Simulation summary

With r²SCAN, we obtain for Ni₃Pt₄Cu (space group P4/mmm) (+3% uniaxial strain along [001], other dimensions held) (remark: doubtful) a m_L (most magnetic element) of 0.045 μB, a ΔE vs. the undeformed cell of 9.919 meV per atom and a uniaxial tensile stress (negative in compression) of 7.668 GPa. With PET-OMat-S (machine-learned potential), we obtain for CuGaSi₂O₆ (space group R3) (at 10 GPa) a cell volume per atom of 8.8 Å3/atom. With PBEsol+SOC, we obtain for Co4PtNiAl2 (space group Cmmm) a mean density of states in a window of roughly ±0.2 eV centred on E_F of 1.099 states/eV per atom, a highest spin magnetic moment among all atomic sites of 1.230 μB and a maximum magnitude of the site-projected orbital moment of 0.061 μB. With LDA, we obtain for La₄IrO₇ (space group C2/m) a mean density of states in a window of roughly ±0.4 eV centred on E_F of 0.239 states/eV per atom. Calculations on CaNaAuGeS₄ (space group C2) with HSE yield a computed direct gap E_g,dir of 2.643 eV and a hole effective mass (harmonic mean over directions) of 0.840 m₀. Calculations on PbZn₂O₃ (space group Immm) with GGA-PBEsol yield a Hill-averaged shear modulus G_H of 47.54 GPa, a Hill-averaged Young's modulus of 127.8 GPa, a Poisson's ratio ν_H in the Hill approximation of 0.344, a longitudinal acoustic velocity (polycrystalline average) of 4.841 km s⁻¹ and a shear sound speed (polycrystalline) of 2.360 km s⁻¹. Calculations on Cs₄AuI₂Cl (space group P1̄) with r²SCAN yield an E_f of -1.56 eV/atom. Calculations on WCr₂PtC (space group P4/mmm) with TM yield a mean density of states in a window of roughly ±0.4 eV centred on E_F of 0.797 states/eV per atom and a highest spin magnetic moment among all atomic sites of 1.315 μB. Calculations on Ru2RhAl3 (space group P4/mmm) with r²SCAN yield an E_f of -0.90 eV/atom. Calculations on Cu3VS3Te (space group R3m) with LDA yield a hole effective mass (harmonic mean over directions) of 0.513 m₀. Calculations on Ga₃Al₄BN₈ (space group P3m1) with PBE0 yield a computed direct gap E_g,dir of 4.874 eV. Calculations on Ag₂MnSO₆ (space group R3) with HSE yield an optical absorption threshold at 10 per micron of 3.462 eV, a reflectivity at 589 nm of 16.61 %, a refractive index at 589 nm of 2.376, an optical constant k at λ = 589 nm of 0.000, a refractive index at 193 nm of 1.918 and an optical constant k at λ = 193 nm of 1.122. Calculations on Cs₂AgAuS₂ (space group P6̄m2) with PET-MAD-S 1.6 (machine-learned potential) yield a lowest ω_opt(Γ) (< 0 if imaginary) of 20.15 1/cm. With GGA-PBEsol, we obtain for B5AlN4P2 (space group R3) (+0.5% biaxial strain in the (0001) plane) an electron band mass of 0.82 m₀. With rev-vdW-DF2, we obtain for In7GaSe4S4 (space group P3m1) (at 1 GPa) an electron band mass of 0.10 m₀. Calculations on ordered CGe₀.₅Si₀.₅ (space group R3m) (-3% biaxial strain in the (0001) plane, other dimensions held) with r²SCAN+rVV10 yield a mean density of states in a window of roughly ±0.2 eV centred on E_F of 0.192 states/eV per atom, a ΔE vs. the undeformed cell of 30.98 meV per atom and an average of the two in-plane principal stresses (tension taken as positive) of -14.64 GPa. With r²SCAN, we obtain for K₂AuCuTe₂ (space group C2/m) an electron band mass of 0.35 m₀. With GGA-PBEsol, we obtain for Ga₂Sn₄BiAs (space group Aem2) (+2.4% biaxial strain in the (001) plane) a cell volume per atom of 31.8 Å3/atom. Calculations on La₂SeO₅ (space group Aem2) with HSE06+D3(BJ) yield a computed direct gap E_g,dir of 4.915 eV. Calculations on CaSnTeO6 (space group P312) (+3% uniaxial strain along [1-100]) with r²SCAN yield a computed band-gap energy of 3.22 eV. With r²SCAN, we obtain for ScTaP2 (space group P4/mmm) a density of 7.028 g/cc, an avg. NN distance r_NN of 2.564 Å, a lattice constant a of 3.642 Å, a unit cell dimension c of 5.128 Å and an average nearest-neighbor distance at the 6-coordinate Ta site of 2.571 Å. Calculations on NaMgSb (space group P4/nmm) (-1% uniaxial strain along [110]) with GGA-PBEsol (remark: doubtful) yield a static dielectric constant κ of 17.3. With GGA-PBEsol, we obtain for Ti2FeAuCo2Al2 (space group P-4m2) (+1.5% biaxial strain in the (001) plane) a lattice constant a of 4.070 Å, a unit cell dimension c of 6.346 Å, a density of 8.219 g/cc, an avg. NN distance r_NN of 2.532 Å, a shortest Al–neighbor distance in the first coordination shell of 2.531 Å and a longest Al–neighbour distance in the first coordination sphere of 2.926 Å. Calculations on Rh₅Pt (space group P4/mmm) with HSE03 yield a mean density of states in a window of roughly ±0.4 eV centred on E_F of 1.064 states/eV per atom.